Computed values

DFT (PBEsol) gives a neutral vacant oxygen site (site 1 of 3) in Sr$_3$Gd$_4$O$_9$ (strontium gadolinium oxide) (R3, No. 146) (32-atom cell) an average displacement of first-nearest-neighbor atoms away from the defect site of 0.111 angstrom and a maximum host-atom displacement Δr$_{max}$ of 0.195 angstrom.

r2SCAN meta-GGA gives neutral gallium on the platinum site in intermetallic Ti$_3$Pt$_2$Ga (P4/mmm, No. 123) (24-atom cell) an average displacement of first-nearest-neighbor atoms away from the defect site of 0.007 angstrom and a maximum host-atom displacement Δr$_{max}$ of 0.022 angstrom.

r2SCAN meta-GGA gives a neutral vacant zirconium site in SnZrS$_3$Se (C2/m, No. 12) (24-atom cell) an average displacement of first-nearest-neighbor atoms away from the defect site of -0.274 angstrom and a maximum host-atom displacement Δr$_{max}$ of 1.028 angstrom.

DFT (PBEsol) predicts that a neutral vacant iron site (site 1 of 3) in intermetallic Fe$_5$Co (P4/mmm, No. 123) (24-atom cell) has an average displacement of first-nearest-neighbor atoms away from the defect site of -0.067 angstrom and a maximum host-atom displacement Δr$_{max}$ of 0.067 angstrom.

r2SCAN+D3(BJ) gives a neutral S-on-Mo antisite (site 1 of 2) in VMo2NbS8 (Cm) (24-atom cell) an average displacement of first-nearest-neighbor atoms away from the defect site of 0.080 angstrom and a maximum host-atom displacement Δr$_{max}$ of 0.153 angstrom.

r2SCAN meta-GGA predicts that a neutral vacant copper site (next to 4 Al, 3 Cu and 4 Ir) in intermetallic Ir$_2$Cu$_3$Al$_3$ (P3m1, No. 156) (32-atom cell) has an average displacement of first-nearest-neighbor atoms away from the defect site of -0.028 angstrom and a maximum host-atom displacement Δr$_{max}$ of 1.711 angstrom.

r2SCAN meta-GGA predicts that a neutral vacant indium site (10-fold site) in Au$_6$AgIn$_2$Sb (gold silver indium antimonide) (Cm, No. 8) (30-atom cell) has an average displacement of first-nearest-neighbor atoms away from the defect site of -0.118 angstrom and a maximum host-atom displacement Δr$_{max}$ of 0.632 angstrom.

r2SCAN meta-GGA predicts that neutral copper on the zinc site (site 1 of 2) in intermetallic AgCuZn$_2$ (I$\bar{4}$m2, No. 119) (36-atom cell) has an average displacement of first-nearest-neighbor atoms away from the defect site of -0.028 angstrom and a maximum host-atom displacement Δr$_{max}$ of 0.095 angstrom.

r2SCAN meta-GGA gives neutral aluminum on the antimony site (next to 1 Al and 3 Ga) in Al$_3$Ga$_5$As$_6$Sb$_2$ (Pm, No. 6) (32-atom cell) an average displacement of first-nearest-neighbor atoms away from the defect site of -0.070 angstrom and a maximum host-atom displacement Δr$_{max}$ of 0.112 angstrom.

r2SCAN meta-GGA predicts that a neutral vacant tungsten site (site 1 of 4) in intermetallic V$_5$W$_{11}$ (P4/mmm, No. 123) (32-atom cell) has an average displacement of first-nearest-neighbor atoms away from the defect site of -0.064 angstrom and a maximum host-atom displacement Δr$_{max}$ of 0.064 angstrom.

r2SCAN meta-GGA predicts that a neutral vacant magnesium site (site 2 of 3) in Mg$_3$CdZn$_2$S$_6$ (magnesium cadmium zinc sulfide) (Cm, No. 8) (36-atom cell) has an average displacement of first-nearest-neighbor atoms away from the defect site of -0.021 angstrom and a maximum host-atom displacement Δr$_{max}$ of 0.114 angstrom.

r2SCAN meta-GGA gives a neutral Zr vacancy (8-fold site) in Zr5Pb3As (P63/mcm) (36-atom cell) an average displacement of first-nearest-neighbor atoms away from the defect site of -0.075 angstrom and a maximum host-atom displacement Δr$_{max}$ of 0.082 angstrom.

r2SCAN meta-GGA predicts that a neutral Ta vacancy (15-fold site) in Ta4Co3 (P6/mmm) (28-atom cell) has an average displacement of first-nearest-neighbor atoms away from the defect site of 0.021 angstrom and a maximum host-atom displacement Δr$_{max}$ of 0.147 angstrom.

r2SCAN meta-GGA gives a neutral vacant platinum site (site 3 of 4) in intermetallic ScPt$_9$Sn$_2$ (P4/mmm, No. 123) (24-atom cell) an average displacement of first-nearest-neighbor atoms away from the defect site of -0.026 angstrom and a maximum host-atom displacement Δr$_{max}$ of 0.054 angstrom.

r2SCAN meta-GGA predicts that a neutral vacant titanium site (site 2 of 2) in ordered Zr$_{0.25}$Ti$_{0.75}$O$_2$ (P$\bar{4}$m2, No. 115) (48-atom cell) has an average displacement of first-nearest-neighbor atoms away from the defect site of 0.256 angstrom and a maximum host-atom displacement Δr$_{max}$ of 0.606 angstrom.

r2SCAN meta-GGA predicts that a neutral Si vacancy (5-fold site) in La2Ir4GeSi3 (P-4m2) (30-atom cell) has an average displacement of first-nearest-neighbor atoms away from the defect site of 0.088 angstrom and a maximum host-atom displacement Δr$_{max}$ of 0.380 angstrom.